Calculated properties

Calculations on orthorhombic BeCN₂ [Cmm2, #35] with r2SCAN yield a cell volume per atom of 9.8 A^3/atom.
Calculations on orthorhombic PtGd₂Ge [Amm2, #38] with r2SCAN yield a cell volume per atom of 23.3 A^3/atom.
With r2SCAN, we obtain for cubic IrLiK₂F₆ [Fm3̄m, #225] a cell volume per atom of 13.1 A^3/atom.
With r2SCAN+rVV10, we obtain for orthorhombic RaCsCl₃ [Pnma, #62] a cell volume per atom of 36.5 A^3/atom.
With r2SCAN+rVV10, we obtain for orthorhombic Re₃KO₂N₄ [Amm2, #38] a cell volume per atom of 14.0 A^3/atom.
Calculations on tetragonal Rh₅Te [P4/nmm, #129] with PBE yield a cell volume per atom of 17.9 A^3/atom.
With r2SCAN, we obtain for tetragonal AgNa₂SbS₄ [I4̄2m, #121] a cell volume per atom of 26.8 A^3/atom.
With r2SCAN, we obtain for cubic TcSnBa₂O₆ [Fm3̄m, #225] a cell volume per atom of 13.7 A^3/atom.
Calculations on rhombohedral Ca₂BeN₅ [R3̄m, #166] with PBE yield a cell volume per atom of 16.1 A^3/atom.
With r2SCAN+rVV10, we obtain for trigonal SiAs [P3̄m1, #164] a cell volume per atom of 22.9 A^3/atom.
With r2SCAN, we obtain for tetragonal WHg₃O₆ [P4₂/mnm, #136] (NSP calculation) a cell volume per atom of 14.3 A^3/atom.
Calculations on RbTlAlF5 [P-6m2] with r2SCAN yield a cell volume per atom of 17.8 A^3/atom.
With rev-vdW-DF2, we obtain for PbBiSe2I [R3m] a cell volume per atom of 32.7 A^3/atom.
With r2SCAN, we obtain for orthorhombic CoCsS₂ [Cmcm, #63] a cell volume per atom of 26.5 A^3/atom.
Calculations on orthorhombic Cs₃TeI [Pnma, #62] with PBE yield a cell volume per atom of 72.2 A^3/atom.
With r2SCAN, we obtain for cubic Al₃La [Pm3̄m, #221] a cell volume per atom of 21.9 A^3/atom.